PBE+D3(BJ) run on ReSeS [P-6m2] finished: crystal density = 9.201 g/cc, average nearest-neighbor distance = 2.451 Å, cell length a = 3.157 Å, c = 24.86 Å, mean Re-site bond distance (CN = 6) = 2.469 Å